DFT results

Cu₁₂AlZnBi₂ (space group P-6m2) (-2.4% [11-20] uniaxial strain) was studied in AM05, where its near-Fermi-level density of states (DOS, window half-width ≈ 0.4 eV) equals 0.312 states/eV per atom.
Mo₆PbS₈ Chevrel phase (-1.5% (0001) biaxial strain) was studied in SevenNet-0 (machine-learned potential), where its energy difference ΔE with respect to the unstrained lattice equals 2.497 meV atom⁻¹ and its average in-plane normal stress (+ tensile, − compressive) equals -1.422 GPa.
Zr3VC4 (space group Pm-3m) (-2% biaxial strain in the (110) plane) was studied in r²SCAN, where its near-Fermi-level density of states (DOS, window half-width ≈ 0.2 eV) equals 0.313 states/eV per atom, its energy difference ΔE with respect to the unstrained lattice equals 16.89 meV atom⁻¹ and its average in-plane normal stress (+ tensile, − compressive) equals -11.33 GPa.
TiFe₂Co₂Ni₇ (space group P-4m2) (lattice fixed to that of MnFe₂Co₂Ni₇) was studied in vdW-DF-cx, where its magnetic moment per atom equals 0.89 μ_B/atom.
Within PBEsol, InGa₂Sb₂As (space group P3m1) is found to have a V/N of 28.6 A^3/atom.
Within SevenNet-0 (machine-learned potential), Hf₂TiGeO₈ (space group Cm) (-0.5% (001) biaxial strain) is found to have a V/N of 13.2 A^3/atom.
Within PET-OMAD-S+D3(BJ) (machine-learned potential), Mg₃Zn₅O₈ (space group Pm) (-2% [001] uniaxial strain) is found to have a V/N of 11.6 A^3/atom.
LaLuAl2O6 (space group P4/mmm) was studied in LDA, where its min. optical phonon freq. at Γ (imag. as negative) equals -101.6 1/cm.